First-principles data

r2SCAN+rVV10 run on PH3/aminated m-HfO2(001) (3.8 μ-NH2 and 3.8 μ-OH per nm²), adsorbed without dissociation, 0.95/nm² (remark: not checked against measurements; the surface is metastable, as it has a lower form) finished: adsorption energy (negative if bound) = -0.51 eV
RPBE-D3//r2SCAN+rVV10 run on EtCOOH adsorbed on amorphous Al2O3 with 7.2 OH per nm², adsorbed without dissociation, 0.90/nm² (remark: not checked against measurements; one small patch, and a learned potential made the glass; the surface is metastable, as it has a lower form) finished: adsorption energy (negative if bound) = -1.18 eV
r2SCAN+rVV10//rev-vdW-DF2 run on CO on the (10-11) surface of ruthenium (remark: the same calculation in rev-vdW-DF2 missed its lab check) finished: adsorption energy E_ads (negative = bound) = -2.37 eV, ΔE_f (vs. CH4(g), H2O(g), H2(g)) = 0.70 eV
r2SCAN+rVV10 run on dicobalt hexacarbonyl tert-butylacetylene adsorbed on α-cristobalite SiO2(101) with 4.9 single silanols per nm², coverage 0.61 per nm², intact (remark: this method missed its lab check) finished: adsorption energy (negative if bound) = -0.88 eV
rev-vdW-DF2 run on AlF3 adsorbed on Mo(111) (remark: this method missed its lab check) finished: adsorption energy E_ads (negative = bound) = -3.24 eV, formation energy with Al(s), HF(g) and H2(g) as reference states = -6.96 eV
rev-vdW-DF2//r2SCAN+rVV10 run on SiMe3Cl adsorbed on Si(110), with one H on each top Si atom, adsorbed without dissociation, 0.80/nm² (remark: not checked against measurements) finished: adsorption energy (negative if bound) = -0.31 eV
RPBE//rev-vdW-DF2 run on SiCl2I2 adsorbed on Si-terminated MnP-type RhSi(011) (axes b < a < c) (remark: the same calculation in rev-vdW-DF2 missed its lab check) finished: adsorption energy E_ads (negative = bound) = 0.24 eV, formation energy relative to HCl(g), SiH4(g), HI(g) and H2(g) = -2.25 eV
RPBE-D3//r2SCAN+rVV10 run on Sn(NMe2)4 adsorbed on bare Ge(100), with buckled dimers (p(2×2)), adsorbed without dissociation, 0.78/nm² (remark: the same calculation in r2SCAN+rVV10 missed its lab check; at best metastable, as a reacted form is lower in r2SCAN+rVV10) finished: adsorption energy (negative if bound) = -1.81 eV
RPBE-D3//r2SCAN+rVV10 run on CF4 adsorbed on freestanding monolayer h-BN, adsorbed without dissociation, 0.74/nm² (remark: not checked against measurements) finished: adsorption energy (negative if bound) = -0.11 eV
RPBE-D3//r2SCAN+rVV10 run on AlMe2(OiPr) adsorbed on β-Si3N4(0001) with 6.0 OH and 6.0 NH per nm², adsorbed without dissociation, 0.67/nm² (remark: not checked against measurements; counts from the monomer, though the vapour can be largely dimers; the surface is metastable, as it has a lower form) finished: adsorption energy (negative if bound) = -1.42 eV
vdW-DF2 run on ZrCl4 adsorbed on W(110)-(2×1)-O with 0.5 ML O in threefold hollows, adsorbed without dissociation, 0.88/nm² (remark: not checked against measurements; at best metastable, as a reacted form is lower in r2SCAN+rVV10) finished: adsorption energy (negative if bound) = -1.12 eV
rev-vdW-DF2//r2SCAN+rVV10 run on MeSO3H adsorbed on Si0.5Ge0.5(100)-(2×1), with one H on each dimer atom, adsorbed without dissociation, 0.82/nm² (remark: not checked against measurements; one random arrangement of the alloy) finished: adsorption energy (negative if bound) = -0.40 eV
RPA+rSE@PBEsol//r2SCAN+rVV10 run on MeNH2 adsorbed on bare anatase TiO2(101), adsorbed without dissociation, 0.86/nm² (remark: this method missed its lab check) finished: adsorption energy (negative if bound) = -1.59 eV